Simulation summary

In5Sn2Bi5 in C2/m by r²SCAN+rVV10 => mean atoms-in-molecules (AIM) basin volume for In 26.3 Å³, mean atoms-in-molecules (AIM) basin volume for Sn 27.8 Å³, mean atoms-in-molecules (AIM) basin volume for Bi 31.8 Å³
Ba6SrIr intermetallic in #15 by DFT-r2SCAN => computed Eg 0.00 eV
Ca3Pd4P4 (calcium palladium phosphide) in #47 by DFT-r2SCAN => g(EF) 0.29 per eV per atom
Rb2Cu2Si8O19 in #11 by DFT-r2SCAN => 46 component of the elastic stiffness tensor in Voigt notation -3.5 GPa
PbBi2CdO6 (lead bismuth cadmium oxide) in #146 by DFT-r2SCAN => mh (∥ ab) 3.4 m_0, mh* (∥ c) 15 m_0
Y2RhSnSi (yttrium rhodium tin silicide) in #12 by DFT-r2SCAN => ε2 at 3 eV excluding the intraband (Drude) term 12, ε2 at 5 eV excluding the intraband (Drude) term 8.9
ScPd6Au5 intermetallic in #71 by DFT-r2SCAN => reflectivity at 450 nm 57 %, reflectivity at 550 nm 57 %, reflectivity at 633 nm 59 %, reflectivity at 650 nm 58 %
C7H7ClCuNO2 in #14 by r²SCAN + spin-orbit coupling => valence-band spin splitting 0.00 meV, linear-in-k valence-band spin-splitting parameter 0.00 eV Å, spin-splitting energy ΔE (CB) 0.00 meV, conduction-band spin-splitting coefficient α 0.00 eV Å
Zr3Se2 (zirconium selenide) in #139 by DFT-HSE06 => computed Eg 0.00 eV
Ca3PtAl3Ge2 (calcium platinum aluminum germanide) in #189 by DFT-r2SCAN => mean interband ε″ (800–2500 nm) 13
CdSb2S4 in #12 by r²SCAN + spin-orbit coupling => valence-band spin splitting 0.00 meV, linear-in-k valence-band spin-splitting parameter 0.00 eV Å, spin-splitting energy ΔE (CB) 0.00 meV, conduction-band spin-splitting coefficient α 0.00 eV Å
Bi2CrSe4Cl in #12 by r²SCAN+rVV10 => electron effective mass along the b axis 1.0 m_0, effective mass of electrons at an angle of 11° to the crystallographic a axis 1.1 m_0, me* at 11° from the ab-plane normal 1.8 m_0
ScRuIrGa intermetallic in #216 by DFT-r2SCAN => ε2 at 3 eV excluding the intraband (Drude) term 9.6, ε2 at 5 eV excluding the intraband (Drude) term 16
Sr2Ag3GaGe4 (strontium silver gallium germanide) in #115 by DFT-r2SCAN => CIELAB lightness L* 77, a* -3, colour coordinate b* 1, CIE 1976 a,b chroma 3
Ba3Sn2Sb4 (barium tin antimonide) in #15 by r²SCAN+rVV10 => electron effective mass for density of states calculations 0.96 m_0, Nc at 300 K 2.3e+19 cm^-3, splitting between the lowest and second-lowest conduction bands 0.22 eV, hole effective mass 0.35 m_0, valence-band density-of-states effective mass 0.47 m_0, Nv at 300 K 8.2e+18 cm^-3
ScHfZr in I4mm by DFT-r2SCAN => NN Hf–Hf separation 3.11 Å, NN Sc–Sc separation 3.11 Å, NN Zr–Zr separation 3.11 Å